Relaxed structures from a DFT study of the reaction O-Ti(OiPr)3* + H2O → O-Ti(OH)(OiPr)2* + iPrOH (co-reactant's ligand exchange; following O-H* + Ti(OiPr)4 → O-Ti(OiPr)3* + iPrOH; the grafted Ti is bonded to one O and two OH of the surface) on hydroxylated α-Al2O3(0001), with 15.3 bridging OH per nm²

They can include metastable forms, forms that only their symmetry keeps from distorting, and reference structures, such as a clean host or a free molecule. Many lattices were held, and may come from another functional. Learned potentials proposed many of the starting structures, and made any amorphous part.

A slab (49 Al, 9 C, 43 H, 88 O and 1 Ti atoms), relaxed in r2SCAN+rVV10 with the first 35 atoms held:
190
Lattice="12.5758 0 0 -6.2879 10.891 0 0 0 25" pbc="T T F"
Al 0.001 0 6
Al 8.085 1.556 6
Al 3.594 3.112 6
Al -0.897 4.668 6
Al 7.187 6.224 6
Al 2.696 7.78 6
Al -1.796 9.335 6
O 11.002 0.59 6.137
O 1.299 1.069 6.137
O 3.871 1.453 6.137
O 6.511 2.146 6.137
O 9.383 2.625 6.137
O -0.621 3.009 6.137
O 2.019 3.702 6.137
O 4.892 4.181 6.137
O 7.464 4.565 6.137
O -2.472 5.258 6.137
O 0.401 5.737 6.137
O 2.972 6.121 6.137
O 5.612 6.814 6.137
O -4.091 7.293 6.137
O -1.519 7.677 6.137
O 1.121 8.369 6.137
O 3.994 8.848 6.137
O 6.565 9.233 6.137
O -3.37 9.925 6.137
O -0.498 10.404 6.137
O 2.074 10.789 6.137
Al 5.391 1.038 7.002
Al 0.899 2.594 7.002
Al 8.984 4.149 7.002
Al 4.492 5.705 7.002
Al 0.001 7.261 7.002
Al -4.491 8.817 7.002
Al 3.594 10.373 7.002
Al 2.695 0.516 7.28
Al 10.779 2.073 7.281
Al 6.291 3.63 7.278
Al 1.797 5.19 7.275
Al -2.694 6.744 7.279
Al 5.391 8.298 7.278
Al 0.898 9.855 7.279
O 4.272 0.072 8.284
O 6.785 0.561 8.279
O 9.598 0.931 8.28
O -0.215 1.622 8.283
O 2.294 2.115 8.28
O 5.106 2.488 8.281
O 7.872 3.175 8.282
O 10.385 3.665 8.281
O 0.614 4.042 8.278
O 3.381 4.731 8.27
O 5.894 5.223 8.275
O 8.705 5.595 8.277
O -1.116 6.291 8.275
O 1.397 6.786 8.27
O 4.214 7.155 8.267
O 6.974 7.844 8.277
O -3.094 8.341 8.274
O -0.287 8.715 8.275
O 2.478 9.404 8.274
O 4.991 9.893 8.273
O -4.776 10.268 8.279
Al 3.595 3.114 9.137
Al -0.901 4.67 9.147
Al 7.196 6.221 9.15
Al 2.7 7.785 9.145
Al 8.085 1.551 9.158
Al -1.801 9.337 9.158
Al 6.285 10.885 9.152
Al 5.385 1.039 9.614
Al 0.896 2.586 9.601
Al 8.985 4.142 9.613
Al 4.508 5.71 9.59
Al -0.008 7.279 9.601
Al -4.493 8.813 9.611
Al 3.585 10.366 9.612
O 0.207 5.631 10.44
O 2.975 6.343 10.406
O 8.353 0.119 10.465
O 11.185 0.47 10.464
O 1.104 0.961 10.473
O 3.851 1.688 10.471
O 6.692 2.037 10.469
O 9.202 2.515 10.474
O -0.599 3.226 10.488
O 2.198 3.612 10.457
O 4.704 4.08 10.463
O 7.468 4.782 10.464
O -2.277 5.131 10.467
O 5.813 6.692 10.452
O 8.31 7.18 10.459
O -1.526 7.905 10.452
O 1.307 8.257 10.458
O 3.804 8.733 10.451
O 6.558 9.445 10.461
O -3.191 9.814 10.468
O -0.693 10.301 10.464
Al 1.801 5.249 11.286
Al 2.682 0.514 11.391
Al 10.786 2.064 11.395
Al 6.295 3.626 11.395
Al -2.677 6.739 11.382
Al 5.382 8.269 11.398
Al 0.89 9.849 11.396
Al 8.064 1.568 11.735
Al 3.581 3.14 11.691
Al -0.888 4.681 11.722
Al 7.181 6.236 11.714
Al 2.665 7.764 11.723
Al -1.813 9.368 11.736
Al 6.244 10.856 11.719
O 4.226 7.301 12.497
O 4.034 0.014 12.617
O 6.924 0.444 12.589
O 9.611 1.102 12.564
O 2.35 2.097 12.585
O 5.088 2.667 12.575
O 7.657 3.094 12.63
O -1.986 3.545 12.623
O 3.201 4.691 12.6
O 6.042 5.113 12.602
H 3.963 5.308 12.581
O 8.723 5.759 12.566
O -1.29 6.215 12.586
O 1.606 6.606 12.607
H -0.545 6.844 12.619
O 6.78 7.755 12.614
O -2.936 8.22 12.61
H 7.536 8.367 12.635
O -0.275 8.89 12.561
O 2.3 9.315 12.605
O 5.115 9.743 12.597
H 3.074 9.911 12.61
O -4.771 10.451 12.561
H 4.785 0.631 12.665
O -0.449 1.469 12.652
H 0.406 1.912 12.716
H 1.083 3.438 12.722
H 8.403 3.718 12.661
O 0.7 4.331 12.652
H 6.408 4.834 13.447
H -2.544 7.949 13.445
H 7.128 0.206 13.497
H 9.779 1.289 13.488
H 2.604 2.017 13.515
H 5.21 2.93 13.489
H -1.611 3.251 13.458
H 8.87 6.036 13.472
H 4.215 7.248 13.464
H -0.047 8.994 13.502
H 5.42 9.431 13.453
H -4.558 10.598 13.482
Ti 1.838 5.52 14.165
H 1.737 9.114 14.195
H -1.935 5.052 14.685
O 3.256 6.494 14.885
H 5.854 6.993 14.914
O 2.198 3.838 14.962
O 1.118 9.083 14.966
H -1.095 7.331 15.138
H 1.005 1.429 15.19
H -0.195 2.725 15.176
O 0.468 6.037 15.219
H 1.217 8.176 15.287
C -1.79 5.383 15.715
C 0.586 2.253 15.779
C -0.749 6.489 15.762
H 4.437 5.181 15.921
C 5.336 7.138 15.868
H 5.024 8.187 15.936
C 4.116 6.236 15.981
C 1.665 3.264 16.137
H -2.746 5.745 16.112
H 3.275 1.842 16.318
H -1.47 4.536 16.33
H 0.124 1.829 16.676
H 6.042 6.941 16.68
H 1.201 4.052 16.756
C 2.793 2.616 16.926
H 3.548 3.357 17.197
C -0.52 6.992 17.179
H 0.218 7.798 17.201
H 2.49 5.812 17.343
C 3.372 6.455 17.288
H 3.04 7.497 17.353
H -1.453 7.374 17.602
H 2.418 2.151 17.842
H -0.161 6.174 17.812
H 4.015 6.241 18.146

A slab (49 Al, 9 C, 43 H, 88 O and 1 Ti atoms), relaxed in r2SCAN+rVV10 with the first 35 atoms held:
190
Lattice="12.5758 0 0 -6.2879 10.891 0 0 0 25" pbc="T T F"
Al 0.001 0 6
Al 8.085 1.556 6
Al 3.594 3.112 6
Al -0.897 4.668 6
Al 7.187 6.224 6
Al 2.696 7.78 6
Al -1.796 9.335 6
O 11.002 0.59 6.137
O 1.299 1.069 6.137
O 3.871 1.453 6.137
O 6.511 2.146 6.137
O 9.383 2.625 6.137
O -0.621 3.009 6.137
O 2.019 3.702 6.137
O 4.892 4.181 6.137
O 7.464 4.565 6.137
O -2.472 5.258 6.137
O 0.401 5.737 6.137
O 2.972 6.121 6.137
O 5.612 6.814 6.137
O -4.091 7.293 6.137
O -1.519 7.677 6.137
O 1.121 8.369 6.137
O 3.994 8.848 6.137
O 6.565 9.233 6.137
O -3.37 9.925 6.137
O -0.498 10.404 6.137
O 2.074 10.789 6.137
Al 5.391 1.038 7.002
Al 0.899 2.594 7.002
Al 8.984 4.149 7.002
Al 4.492 5.705 7.002
Al 0.001 7.261 7.002
Al -4.491 8.817 7.002
Al 3.594 10.373 7.002
Al 2.694 0.517 7.28
Al 10.779 2.073 7.281
Al 6.291 3.63 7.277
Al 1.796 5.19 7.275
Al -2.694 6.744 7.277
Al 5.391 8.299 7.278
Al 0.899 9.855 7.28
O 4.273 0.072 8.285
O 6.786 0.56 8.281
O 9.598 0.931 8.282
O -0.216 1.621 8.285
O 2.294 2.113 8.28
O 5.106 2.487 8.281
O 7.871 3.173 8.282
O 10.385 3.664 8.279
O 0.613 4.04 8.276
O 3.379 4.732 8.272
O 5.893 5.223 8.269
O 8.705 5.594 8.273
O -1.117 6.293 8.274
O 1.397 6.787 8.274
O 4.213 7.157 8.267
O 6.974 7.845 8.274
O -3.093 8.343 8.274
O -0.286 8.716 8.276
O 2.477 9.405 8.277
O 4.989 9.894 8.277
O -4.777 10.269 8.28
Al 3.595 3.112 9.139
Al -0.902 4.67 9.145
Al 7.196 6.22 9.142
Al 8.087 1.55 9.158
Al 2.701 7.788 9.153
Al -1.799 9.338 9.154
Al 6.284 10.885 9.159
Al 5.385 1.04 9.615
Al 0.892 2.584 9.601
Al 8.985 4.14 9.611
Al 4.508 5.709 9.587
Al -0.007 7.277 9.6
Al -4.496 8.815 9.608
Al 3.587 10.367 9.617
O 0.204 5.623 10.429
O 2.983 6.353 10.411
O 5.812 6.691 10.439
O 8.314 7.179 10.446
O 8.357 0.116 10.472
O 11.183 0.469 10.475
O 1.101 0.964 10.478
O 3.854 1.691 10.475
O 6.691 2.033 10.476
O 9.203 2.514 10.474
O -0.603 3.22 10.49
O 2.198 3.608 10.454
O 4.709 4.08 10.457
O 7.468 4.781 10.455
O -2.278 5.13 10.46
O -1.522 7.911 10.456
O 1.301 8.26 10.466
O 3.794 8.736 10.464
O 6.554 9.447 10.458
O -3.192 9.819 10.466
O -0.691 10.305 10.473
Al 1.802 5.248 11.276
Al 2.677 0.525 11.387
Al 10.787 2.061 11.41
Al 6.297 3.628 11.399
Al -2.68 6.736 11.376
Al 5.376 8.264 11.387
Al 0.899 9.844 11.398
Al 8.066 1.572 11.729
Al 3.587 3.164 11.694
Al -0.89 4.675 11.717
Al 7.182 6.235 11.698
Al 2.663 7.758 11.748
Al -1.83 9.372 11.724
Al 6.234 10.846 11.735
O 4.231 7.282 12.528
O 4.035 0.019 12.621
O 6.941 0.436 12.612
O 9.604 1.104 12.577
O 2.362 2.106 12.595
O 5.084 2.677 12.587
O 7.66 3.093 12.629
O -1.986 3.55 12.627
O 0.707 4.3 12.636
O 3.189 4.725 12.569
O 6.052 5.114 12.59
H 3.929 5.371 12.565
O 8.721 5.762 12.554
O -1.293 6.214 12.57
O 1.548 6.598 12.563
H -0.545 6.838 12.596
O 6.781 7.755 12.579
O -2.941 8.221 12.607
H 7.528 8.376 12.608
O -0.294 8.892 12.582
O 5.112 9.723 12.605
O -4.768 10.458 12.557
H 4.783 0.641 12.665
O -0.459 1.457 12.672
H 1.112 3.412 12.677
H 8.403 3.721 12.662
O 2.258 9.277 12.665
H 3.038 9.864 12.695
H 0.388 1.906 12.768
H 6.411 4.86 13.446
H -2.55 7.934 13.438
H 7.321 0.177 13.456
H 9.777 1.344 13.488
H 2.672 1.946 13.495
H 5.193 2.982 13.491
H -1.615 3.315 13.483
H 8.848 6.041 13.463
H 4.478 7.433 13.46
H -0.153 9.184 13.484
H 5.377 9.413 13.479
H -4.564 10.559 13.487
Ti 1.673 5.539 14.164
H 2.15 7.859 14.435
H 7.257 6.939 14.732
H -2.396 5.436 14.793
O 2.533 4.121 15.025
O 2.361 7.097 15.001
H -0.776 7.336 15.035
O 0.134 5.503 15.114
H 5.123 5.686 15.184
O 4.886 7.74 15.245
H 1.375 1.692 15.29
H 3.906 7.608 15.319
H 0.19 2.99 15.554
C -0.737 6.45 15.694
C 6.952 6.668 15.746
C -2.123 5.838 15.772
C 5.446 6.544 15.803
C 1.054 2.478 15.984
H 7.428 5.727 16.04
H 3.768 2.018 16.058
H -2.862 6.58 16.087
C 2.183 3.468 16.233
H 7.293 7.453 16.429
H -2.133 5.016 16.496
C 3.424 2.774 16.774
H 0.747 1.994 16.916
H 4.229 3.496 16.925
H 1.836 4.213 16.967
H 0.794 7.277 16.97
C -0.215 6.871 17.059
H 3.849 6.21 17.224
C 4.936 6.337 17.219
H -0.869 7.628 17.503
H 3.217 2.277 17.726
H 5.389 5.451 17.672
H -0.19 6.004 17.726
H 5.189 7.207 17.833

A slab (49 Al, 9 C, 43 H, 88 O and 1 Ti atoms), relaxed in r2SCAN+rVV10 with the first 35 atoms held:
190
Lattice="12.5758 0 0 -6.2879 10.891 0 0 0 25" pbc="T T F"
Al 0.001 0 6
Al 8.085 1.556 6
Al 3.594 3.112 6
Al -0.897 4.668 6
Al 7.187 6.224 6
Al 2.696 7.78 6
Al -1.796 9.335 6
O 11.002 0.59 6.137
O 1.299 1.069 6.137
O 3.871 1.453 6.137
O 6.511 2.146 6.137
O 9.383 2.625 6.137
O -0.621 3.009 6.137
O 2.019 3.702 6.137
O 4.892 4.181 6.137
O 7.464 4.565 6.137
O -2.472 5.258 6.137
O 0.401 5.737 6.137
O 2.972 6.121 6.137
O 5.612 6.814 6.137
O -4.091 7.293 6.137
O -1.519 7.677 6.137
O 1.121 8.369 6.137
O 3.994 8.848 6.137
O 6.565 9.233 6.137
O -3.37 9.925 6.137
O -0.498 10.404 6.137
O 2.074 10.789 6.137
Al 5.391 1.038 7.002
Al 0.899 2.594 7.002
Al 8.984 4.149 7.002
Al 4.492 5.705 7.002
Al 0.001 7.261 7.002
Al -4.491 8.817 7.002
Al 3.594 10.373 7.002
Al 2.695 0.517 7.28
Al 10.779 2.073 7.28
Al 6.291 3.63 7.277
Al 1.797 5.189 7.274
Al -2.694 6.744 7.279
Al 5.391 8.298 7.277
Al 0.898 9.855 7.279
O 4.272 0.072 8.284
O 6.785 0.56 8.279
O 9.598 0.931 8.279
O -0.215 1.622 8.283
O 2.294 2.115 8.28
O 5.106 2.488 8.281
O 7.871 3.175 8.281
O 10.385 3.665 8.281
O 0.614 4.042 8.278
O 3.38 4.731 8.27
O 5.894 5.223 8.275
O 8.705 5.595 8.278
O -1.116 6.291 8.275
O 1.397 6.785 8.27
O 4.214 7.155 8.268
O 6.975 7.844 8.278
O -3.094 8.341 8.275
O -0.286 8.715 8.276
O 2.478 9.404 8.275
O 4.991 9.893 8.274
O -4.776 10.268 8.279
Al 3.595 3.114 9.137
Al -0.9 4.67 9.147
Al 7.197 6.221 9.15
Al 2.701 7.785 9.144
Al 8.085 1.551 9.157
Al -1.8 9.337 9.159
Al 6.285 10.885 9.152
Al 5.385 1.038 9.614
Al 0.896 2.586 9.601
Al 8.985 4.142 9.613
Al 4.508 5.71 9.59
Al -0.008 7.278 9.601
Al -4.492 8.813 9.611
Al 3.585 10.366 9.611
O 0.207 5.631 10.44
O 2.975 6.343 10.407
O 8.353 0.12 10.464
O 11.184 0.469 10.464
O 1.105 0.962 10.473
O 3.851 1.688 10.472
O 6.691 2.037 10.469
O 9.202 2.515 10.473
O -0.599 3.225 10.488
O 2.198 3.612 10.457
O 4.704 4.08 10.463
O 7.468 4.782 10.463
O -2.277 5.131 10.467
O 5.812 6.692 10.452
O 8.31 7.18 10.46
O -1.525 7.905 10.453
O 1.307 8.257 10.458
O 3.805 8.732 10.451
O 6.558 9.445 10.462
O -3.19 9.814 10.469
O -0.693 10.301 10.464
Al 1.801 5.249 11.287
Al 2.682 0.514 11.392
Al 10.786 2.063 11.395
Al 6.296 3.626 11.395
Al -2.677 6.739 11.382
Al 5.383 8.269 11.398
Al 0.89 9.849 11.395
Al 8.064 1.567 11.734
Al 3.581 3.141 11.691
Al -0.89 4.68 11.721
Al 7.181 6.236 11.714
Al 2.665 7.763 11.722
Al -1.812 9.368 11.738
Al 6.244 10.856 11.718
O 4.225 7.299 12.498
O 4.034 0.014 12.617
O 6.923 0.444 12.587
O 9.61 1.101 12.563
O -0.449 1.469 12.65
O 2.349 2.098 12.586
O 5.087 2.668 12.576
O 7.658 3.093 12.629
O -1.986 3.545 12.623
O 3.199 4.69 12.602
O 6.044 5.111 12.603
H 3.96 5.31 12.583
O 8.723 5.76 12.566
O -1.29 6.214 12.586
O 1.605 6.607 12.609
H -0.545 6.843 12.619
O 6.78 7.755 12.613
O -2.935 8.22 12.611
H 7.536 8.367 12.635
O -0.273 8.89 12.563
O 2.303 9.317 12.6
O 5.115 9.743 12.595
H 3.076 9.914 12.604
O -4.772 10.452 12.562
H 4.786 0.632 12.664
H 0.405 1.914 12.71
H 1.085 3.438 12.722
H 8.405 3.717 12.66
O 0.7 4.331 12.651
H 6.415 4.83 13.444
H -2.546 7.948 13.447
H 7.124 0.211 13.498
H 9.771 1.291 13.488
H 2.599 2.025 13.517
H 5.207 2.935 13.489
H -1.606 3.251 13.457
H 8.871 6.032 13.473
H 4.214 7.252 13.466
H -0.042 8.995 13.503
H 5.419 9.434 13.453
H -4.558 10.607 13.482
Ti 1.831 5.518 14.166
H 1.75 9.137 14.179
H -1.96 5.106 14.713
O 3.253 6.482 14.894
H 5.868 6.897 14.859
O 2.186 3.832 14.963
O 1.145 9.114 14.962
H -1.055 7.378 15.122
H 0.813 1.512 15.151
H -0.276 2.904 15.19
O 0.46 6.03 15.217
H 1.272 8.22 15.306
C -1.819 5.467 15.733
C 0.469 2.351 15.767
C -0.737 6.534 15.758
C 5.384 7.028 15.832
H 4.417 5.103 15.86
H 5.112 8.085 15.94
C 4.137 6.165 15.957
C 1.628 3.267 16.131
H -2.766 5.879 16.1
H 3.125 1.719 16.257
H -1.542 4.63 16.382
H 6.105 6.782 16.617
H -0.014 1.945 16.661
H 1.234 4.07 16.777
C 2.715 2.517 16.886
H 3.532 3.191 17.156
C -0.485 7.049 17.167
H 0.279 7.83 17.178
C 3.439 6.374 17.291
H 2.535 5.765 17.353
H 3.152 7.425 17.399
H -1.404 7.469 17.587
H 2.32 2.065 17.801
H -0.154 6.228 17.81
H 4.098 6.106 18.123

A slab (49 Al, 9 C, 43 H, 88 O and 1 Ti atoms), relaxed in r2SCAN+rVV10 with the first 35 atoms held:
190
Lattice="12.5758 0 0 -6.2879 10.891 0 0 0 25" pbc="T T F"
Al 0.001 0 6
Al 8.085 1.556 6
Al 3.594 3.112 6
Al -0.897 4.668 6
Al 7.187 6.224 6
Al 2.696 7.78 6
Al -1.796 9.335 6
O 11.002 0.59 6.137
O 1.299 1.069 6.137
O 3.871 1.453 6.137
O 6.511 2.146 6.137
O 9.383 2.625 6.137
O -0.621 3.009 6.137
O 2.019 3.702 6.137
O 4.892 4.181 6.137
O 7.464 4.565 6.137
O -2.472 5.258 6.137
O 0.401 5.737 6.137
O 2.972 6.121 6.137
O 5.612 6.814 6.137
O -4.091 7.293 6.137
O -1.519 7.677 6.137
O 1.121 8.369 6.137
O 3.994 8.848 6.137
O 6.565 9.233 6.137
O -3.37 9.925 6.137
O -0.498 10.404 6.137
O 2.074 10.789 6.137
Al 5.391 1.038 7.002
Al 0.899 2.594 7.002
Al 8.984 4.149 7.002
Al 4.492 5.705 7.002
Al 0.001 7.261 7.002
Al -4.491 8.817 7.002
Al 3.594 10.373 7.002
Al 2.695 0.516 7.279
Al 10.778 2.073 7.28
Al 6.291 3.63 7.277
Al 1.797 5.19 7.275
Al -2.694 6.744 7.279
Al 5.391 8.298 7.277
Al 0.898 9.855 7.279
O 4.273 0.071 8.283
O 6.785 0.56 8.279
O 9.597 0.931 8.28
O -0.216 1.623 8.283
O 2.294 2.115 8.279
O 5.106 2.488 8.279
O 7.871 3.175 8.281
O 10.385 3.666 8.282
O 0.614 4.043 8.278
O 3.381 4.731 8.269
O 5.894 5.223 8.274
O 8.705 5.595 8.278
O -1.115 6.291 8.276
O 1.397 6.785 8.272
O 4.214 7.155 8.268
O 6.975 7.844 8.277
O -3.094 8.341 8.274
O -0.286 8.715 8.276
O 2.478 9.404 8.275
O 4.991 9.893 8.274
O -4.776 10.269 8.279
Al 3.596 3.114 9.134
Al -0.901 4.67 9.149
Al 7.197 6.221 9.149
Al 2.701 7.785 9.147
Al 8.085 1.551 9.158
Al -1.8 9.337 9.158
Al 6.285 10.886 9.151
Al 5.386 1.037 9.613
Al 0.896 2.587 9.6
Al 8.986 4.143 9.613
Al 4.508 5.71 9.589
Al -0.008 7.279 9.603
Al -4.493 8.813 9.61
Al 3.584 10.366 9.613
O 0.207 5.632 10.446
O 2.975 6.343 10.406
O 5.813 6.693 10.45
O 8.354 0.118 10.468
O 11.184 0.471 10.466
O 1.103 0.963 10.471
O 3.851 1.686 10.467
O 6.691 2.035 10.47
O 9.201 2.514 10.472
O -0.597 3.227 10.489
O 2.199 3.613 10.456
O 4.706 4.079 10.46
O 7.469 4.782 10.464
O -2.276 5.133 10.468
O 8.31 7.18 10.459
O -1.528 7.904 10.451
O 1.307 8.254 10.463
O 3.803 8.734 10.453
O 6.558 9.446 10.462
O -3.193 9.815 10.468
O -0.694 10.3 10.464
Al 1.803 5.249 11.287
Al 2.68 0.513 11.39
Al 10.786 2.065 11.396
Al 6.297 3.625 11.395
Al -2.678 6.739 11.383
Al 5.382 8.27 11.397
Al 0.888 9.845 11.401
Al 8.064 1.565 11.734
Al 3.584 3.136 11.684
Al -0.887 4.683 11.725
Al 7.179 6.238 11.712
Al 2.666 7.764 11.728
Al -1.815 9.369 11.735
Al 6.242 10.856 11.719
O 4.23 7.299 12.491
O 4.032 0.015 12.615
O 6.923 0.442 12.59
O 9.611 1.103 12.568
O 2.35 2.096 12.575
O 5.087 2.666 12.575
O 7.659 3.093 12.63
O -1.99 3.544 12.611
O 3.211 4.689 12.593
O 6.04 5.112 12.599
H 3.977 5.304 12.567
O 8.718 5.762 12.57
O -1.298 6.21 12.598
O 1.617 6.597 12.62
H -0.557 6.842 12.647
O 6.78 7.756 12.616
O -2.941 8.222 12.605
H 7.535 8.368 12.637
O -0.281 8.889 12.559
O 2.294 9.308 12.616
O 5.114 9.744 12.598
H 3.066 9.906 12.628
O -4.775 10.454 12.565
H 4.786 0.63 12.663
O -0.442 1.475 12.653
H 0.417 1.915 12.68
H 1.086 3.433 12.72
H 8.405 3.717 12.658
O 0.705 4.329 12.661
H 6.405 4.839 13.445
H -2.555 7.96 13.446
H 7.133 0.194 13.494
H 9.768 1.318 13.488
H 2.603 2.01 13.504
H 5.197 2.942 13.487
H -1.633 3.281 13.464
H 8.853 6.063 13.47
H 4.226 7.239 13.458
H -0.056 8.996 13.502
H 5.424 9.431 13.452
H -4.588 10.646 13.485
Ti 1.888 5.499 14.164
H 1.704 9.025 14.244
H -1.899 5.045 14.709
O 3.278 6.509 14.866
H 0.436 1.934 15.042
O 2.284 3.814 14.952
O 1.039 8.997 14.971
H 5.792 7.277 15.05
H 0.983 8.054 15.191
O 0.531 6.001 15.265
H -1.626 7.516 15.343
H 1.988 1.133 15.383
H -0.944 3.81 15.564
C -1.485 4.756 15.678
C 1.229 1.819 15.786
H 4.756 8.489 15.843
C 5.176 7.48 15.933
C 1.878 3.157 16.13
H 4.476 5.457 16.144
C 4.044 6.468 16.054
C -0.545 5.848 16.163
C -1.272 7.175 16.321
H -2.299 4.602 16.394
H 3.843 2.362 16.516
H 0.804 1.347 16.677
H 1.138 3.774 16.667
H -0.616 7.947 16.728
H 5.818 7.454 16.818
C 3.078 2.941 17.044
H -2.132 7.063 16.986
H -0.129 5.561 17.143
H 2.715 7.743 17.168
H 3.515 3.893 17.349
H 2.349 6.016 17.32
C 3.16 6.747 17.259
H 2.788 2.39 17.943
H 3.74 6.703 18.186

A slab (49 Al, 9 C, 43 H, 88 O and 1 Ti atoms), relaxed in r2SCAN+rVV10 with the first 35 atoms held:
190
Lattice="12.5758 0 0 -6.2879 10.891 0 0 0 25" pbc="T T F"
Al 0.001 0 6
Al 8.085 1.556 6
Al 3.594 3.112 6
Al -0.897 4.668 6
Al 7.187 6.224 6
Al 2.696 7.78 6
Al -1.796 9.335 6
O 11.002 0.59 6.137
O 1.299 1.069 6.137
O 3.871 1.453 6.137
O 6.511 2.146 6.137
O 9.383 2.625 6.137
O -0.621 3.009 6.137
O 2.019 3.702 6.137
O 4.892 4.181 6.137
O 7.464 4.565 6.137
O -2.472 5.258 6.137
O 0.401 5.737 6.137
O 2.972 6.121 6.137
O 5.612 6.814 6.137
O -4.091 7.293 6.137
O -1.519 7.677 6.137
O 1.121 8.369 6.137
O 3.994 8.848 6.137
O 6.565 9.233 6.137
O -3.37 9.925 6.137
O -0.498 10.404 6.137
O 2.074 10.789 6.137
Al 5.391 1.038 7.002
Al 0.899 2.594 7.002
Al 8.984 4.149 7.002
Al 4.492 5.705 7.002
Al 0.001 7.261 7.002
Al -4.491 8.817 7.002
Al 3.594 10.373 7.002
Al 2.695 0.516 7.279
Al 10.778 2.073 7.281
Al 6.291 3.63 7.278
Al 1.796 5.19 7.274
Al -2.694 6.744 7.279
Al 5.392 8.298 7.278
Al 0.898 9.855 7.279
O 4.273 0.072 8.282
O 6.785 0.56 8.279
O 9.598 0.931 8.281
O -0.216 1.623 8.284
O 2.294 2.115 8.279
O 5.106 2.488 8.279
O 7.872 3.175 8.282
O 10.385 3.665 8.282
O 0.613 4.042 8.279
O 3.38 4.732 8.27
O 5.894 5.223 8.274
O 8.705 5.595 8.277
O -1.116 6.291 8.276
O 1.396 6.785 8.271
O 4.214 7.155 8.267
O 6.974 7.844 8.277
O -3.094 8.341 8.274
O -0.286 8.715 8.276
O 2.478 9.404 8.275
O 4.991 9.894 8.275
O -4.777 10.269 8.279
Al 3.595 3.114 9.133
Al -0.901 4.67 9.149
Al 7.197 6.221 9.149
Al 2.701 7.786 9.145
Al 8.085 1.551 9.159
Al -1.801 9.337 9.157
Al 6.286 10.885 9.152
Al 5.385 1.038 9.613
Al 0.895 2.586 9.601
Al 8.986 4.141 9.614
Al 4.508 5.71 9.589
Al -0.008 7.278 9.601
Al -4.492 8.813 9.61
Al 3.586 10.367 9.613
O 0.207 5.631 10.443
O 2.975 6.345 10.406
O 8.353 0.118 10.466
O 11.184 0.47 10.468
O 1.103 0.962 10.473
O 3.851 1.687 10.468
O 6.691 2.035 10.471
O 9.202 2.515 10.476
O -0.598 3.225 10.493
O 2.198 3.614 10.453
O 4.706 4.079 10.458
O 7.468 4.781 10.464
O -2.276 5.13 10.469
O 5.812 6.692 10.451
O 8.309 7.178 10.457
O -1.526 7.905 10.453
O 1.306 8.255 10.461
O 3.804 8.734 10.452
O 6.559 9.445 10.462
O -3.19 9.816 10.464
O -0.693 10.301 10.463
Al 1.802 5.25 11.284
Al 2.682 0.515 11.391
Al 10.786 2.064 11.401
Al 6.296 3.625 11.396
Al -2.677 6.739 11.383
Al 5.383 8.27 11.395
Al 0.89 9.847 11.396
Al 8.062 1.566 11.736
Al 3.583 3.14 11.682
Al -0.887 4.68 11.726
Al 7.181 6.236 11.714
Al 2.664 7.762 11.726
Al -1.814 9.368 11.735
Al 6.243 10.856 11.72
O 4.229 7.297 12.495
O 4.033 0.013 12.617
O 6.924 0.441 12.59
O 9.609 1.101 12.567
O 2.351 2.099 12.576
O 5.085 2.669 12.576
O 7.657 3.093 12.631
O -1.984 3.546 12.631
O 3.209 4.702 12.577
O 6.042 5.112 12.6
H 3.97 5.321 12.552
O 8.724 5.758 12.566
O -1.291 6.213 12.588
O 1.611 6.601 12.619
H -0.55 6.845 12.623
O 6.78 7.755 12.613
O -2.951 8.225 12.591
H 7.538 8.365 12.628
O -0.276 8.89 12.562
O 2.299 9.31 12.609
O 5.116 9.741 12.598
H 3.071 9.908 12.617
O -4.772 10.453 12.562
H 4.784 0.631 12.667
O -0.448 1.468 12.657
H 0.408 1.91 12.714
H 1.087 3.43 12.708
H 8.404 3.716 12.659
O 0.704 4.325 12.662
H 6.404 4.832 13.445
H 5.431 9.428 13.45
H 7.132 0.199 13.497
H 9.766 1.287 13.494
H 2.609 2.049 13.507
H 5.19 2.942 13.49
H -1.601 3.254 13.462
H 8.884 6.027 13.472
H 4.227 7.268 13.462
H -2.616 7.978 13.458
H -0.043 9.025 13.498
H -4.556 10.606 13.482
Ti 1.887 5.498 14.161
H 1.739 9.073 14.225
H -1.276 7.71 14.759
O 2.365 3.808 14.894
O 3.243 6.525 14.9
H -1.384 5.204 14.955
H 5.838 7.017 14.956
O 1.098 9.1 14.975
H 1.109 1.423 15.105
H -0.016 2.765 15.319
O 0.502 5.914 15.269
H 1.093 8.193 15.31
C -0.842 5.819 15.69
C -1.466 7.207 15.708
C 0.806 2.22 15.793
H 3.517 1.651 15.911
H -2.546 7.144 15.884
C 5.299 7.236 15.884
H 4.99 8.288 15.864
C 4.072 6.347 16.035
C 1.973 3.156 16.079
H 4.389 5.291 16.061
H -1.028 7.821 16.501
C 3.166 2.392 16.64
H 0.433 1.75 16.709
H 5.985 7.099 16.725
H 1.65 3.899 16.826
H 3.991 3.075 16.856
H -0.547 4.158 17.062
C -0.927 5.18 17.069
C 3.29 6.667 17.298
H 2.962 7.711 17.275
H -1.966 5.157 17.409
H 2.403 6.033 17.371
H 2.902 1.867 17.563
H -0.344 5.764 17.787
H 3.906 6.514 18.189
